CH3N3O2Se in P-1, +1.6% biaxial strain in the (010) plane by rVV10 => electron effective mass m* 2.58 m₀
C4Cl6 in C2/m, at 3 GPa by rVV10 (remark: doubtful: two programs disagree under rVV10) => electron effective mass m* 1.39 m₀
In2S3 in Cc, -1.5% uniaxial strain along [010] by DFT-PBEsol => electron effective mass m* 0.19 m₀
AlN in R3m by DFT-PBEsol => electron effective mass m* 0.46 m₀
C2H4N2Se2 in P21/c, at 2 GPa by r2SCAN+D3(BJ) (remark: doubtful) => electron effective mass m* 1.38 m₀
cubic ZrBaO3 in Pm-3m, -3% biaxial strain in the (110) plane, other dimensions held by DFT-PBEsol => electron effective mass m* 0.46 m₀
AlB2N2As in Fmm2 by hybrid DFT (HSE06) => electron effective mass m* 0.33 m₀
Al5NAs2P2 in R3m by hybrid DFT (HSE06) => electron effective mass m* 0.20 m₀
WO3 in P-421m, +1.5% biaxial strain in the (110) plane by LAK (remark: doubtful) => electron effective mass m* 0.39 m₀; vs measured: unstrained WO3 (P21/c): electron mass 0.9 m_e (298 K, approximate value)
PbMgS2 in P3m1, at 8 GPa by AM05 => electron effective mass m* 0.46 m₀
Sn2P2O7 in P21/c, on the lattice of Cu2P2O7 by DFT (r2SCAN) => electron effective mass m* 0.50 m₀
C7H8Cl2O4 in C2, at 4 GPa by r2SCAN+D3(BJ) (remark: doubtful) => electron effective mass m* 4.10 m₀